formula; system; functional; remark; result
the reaction Ir(MeCp)(chd)* → Ir(cyclo[CH2CHCHCHCHCH])(MeCp)* + H* on Ir(111); chd: 1,3-cyclohexadiene; rev-vdW-DF2; this method puts whole depositions too far uphill; reaction energy relative to isolated adsorbed species, without coadsorbate interactions -2.83 eV
B2 MgAg; r2SCAN-optimized geometry; r2SCAN + spin-orbit coupling + Boltzmann transport with a constant relaxation time; the same calculation in r2SCAN missed its lab check on Hall coefficients for a constant mean free path; low-field Hall coefficient R_0 at T = 295 K -0.061 ×10⁻¹⁰ m³/C
β-Si3N4 (0001) surface without adsorbates; "surface Si atom (bonded to 3 N, and to O of the adsorbate; 0.2 Å below the adsorbate-free surface's top heavy atom) beside reacted H2O (split into OH (on Si) and H (on N)), at a coverage of 0.67/nm²"; HSE06 ΔSCF on r2SCAN+rVV10 geometries; "its lab check passed, but had no case like this; the surface is metastable, as it has a lower form; other products may be lower"; "silicon 2p3/2 ionisation energy referred to the adsorbate-free surface's vacuum level after calibration against a single measured line 107.24 eV; XPS chemical shift of Si 2p3/2 from the substrate component 0.43 eV"
La-doped wurtzite GaN with La on 8.33% of cation sites; (0001)-oriented film at -1% biaxial strain, single Ga44La4N48 special quasirandom structure, monodomain; DFT (LDA); not checked against measurements; "elastic modulus C11 318 GPa; elastic modulus C12 148 GPa; elastic modulus C13 114 GPa; elastic modulus C33 353 GPa; elastic modulus C44 76 GPa"
zinc-blende gallium arsenide; Sn_As defect, charge state -1, free-carrier scattering neglected, defect concentration 1 × 10²⁰ cm⁻³; r2SCAN + T-matrix and Boltzmann transport; this method missed its lab check on dopants that give free carriers; lattice thermal conductivity κ_L at 300 K in the mass-only approximation for defect scattering 37.9 W/(m K)
4H-SiC(000-1) with bilayer-height steps and H termination away from the reaction site; reaction SiH3CH3(g) → SiH2CH3* + H* (dissociative adsorption) at two neighbouring atoms of a step's edge (bare Si and bare Si), surface supercell of 2.62 nm²; r2SCAN+rVV10; its electronic state is in doubt; ZPE correction to the activation barrier, relative to the adsorbed state -0.03 eV
monolayer MoS2, after adsorbing 5.7 O per nm²; removal of one surface atom as SO2(g), 1.40 nm² cell; RPBE//r2SCAN+rVV10; "not checked against measurements; a rebuilt layer, which a real surface needn't reach; an upper bound"; E_rem, lowest value among the sites found, any ligands sourced from the surface 0.64 eV
gas-phase reaction Si(CH3)3(N(CH3)2) + cyclo[NHSiH2NHSiH2] → Si(CH3)3(NHSiH2NHSiH2N(CH3)2); "second reactant: a molecular model of a silazane ring of two Si; surface modeled: silicon nitride"; PW6B95-D3(BJ)//ωB97X-D3(BJ); "not checked against measurements; a structure keeps a stray imaginary mode"; enthalpic barrier at 298 K from infinitely separated reactants along the singlet reaction path 40.0 kJ/mol